crystal; space group; case; theory; work function φ [eV]
AgSn5Sb4; I4/mmm; (100) surface, 6.0 Å film; DFT (r2SCAN); 4.31
Ga2Ni4Sr; #140; (101) surface, slab thickness = 7.9 Å; DFT (PBEsol); 3.53
AlGa2Co3; #123; (110) surface, slab thickness = 4.0 Å; r2SCAN+rVV10; 4.62
Y4AgAl3; P4/mmm; (110) surface, 10.0 Å film; r2SCAN+SOC; 3.33
Co4LaB4; #86; (001) surface, slab thickness = 3.8 Å; HISS; 4.14
Ga2NiBa; #63; (001) surface, slab thickness = 10.6 Å; DFT (PBEsol); 3.51
Y2HfGa2; P4/mbm; (100) surface, 14.5 Å film; DFT (PBEsol); 3.21
SrBa; #164; (10-10) surface, slab thickness = 3.7 Å; r2SCAN+SOC; 2.41
RhMg2Ca; #62; (010) surface, slab thickness = 3.9 Å; DFT (PBEsol); 3.20
ZnYMgCa; -; (110) surface slab, ~10 Å thick, outermost Ca replaced by Ba; DFT (r2SCAN); 2.66
InCuAuTi; #216; (110) surface, slab thickness = 6.8 Å; hybrid DFT (HSE06); 4.52
SnInRh2; -; (100) surface slab, around 9 Å thick, {110} surface in the parent cubic setting; vdW-DF2; 4.47